[DFT (r2SCAN)] Tl3CuI4 (I-43m): net magnetic moment = 0.00 μB/atom